## Co5V in Cmmm
MACE-MPA-0 (machine-learned potential) results
Voigt–Reuss–Hill shear modulus: 110.8 GPa
Young's modulus (Voigt–Reuss–Hill average): 283.7 GPa
Poisson's ratio (Hill): 0.280
longitudinal wave velocity of the polycrystalline aggregate: 6.451 km s⁻¹
transverse sound velocity v_t of the polycrystalline aggregate: 3.566 km s⁻¹
θ_D from the mean sound velocity: 532.3 K

## Ga6Y6Se2S in C2/m
PET-MAD-S 1.6 (machine-learned potential) results
Voigt–Reuss–Hill shear modulus: 46.26 GPa
Young's modulus (Voigt–Reuss–Hill average): 114.6 GPa
maximum phonon frequency at Γ (simulation cell): 272.2 cm^-1
formation energy referenced to the R-3m phases of Y2Ga2Se and Y2Ga2S: 3.347 meV/atom
Poisson's ratio (Hill): 0.239
longitudinal wave velocity of the polycrystalline aggregate: 4.841 km s⁻¹